DFT results

We ran MACE-MPA-0 (machine-learned potential) on cesium peroxide in Fm-3m (at p = 1 GPa) and found that its relative enthalpy ΔH vs. the Immm polymorph is 389.9 meV/atom.